Rh(C2H4)2(acac) adsorbed on Rh(211) precovered with 1.7 acac per nm², 1.78 nm² cell, acac: acetylacetonate
functional: rev-vdW-DF2
max. C-O bond length (adsorbate): 1.37 Å

Ru(cod)(CO)3 adsorbed on Ru(0001) precovered with 7.5 CO per nm², 1.59 nm² cell, cod: 1,5-cyclooctadiene
functional: rev-vdW-DF2
remark: a ligand is bound by another atom than usual
max. C-O bond length (adsorbate): 1.25 Å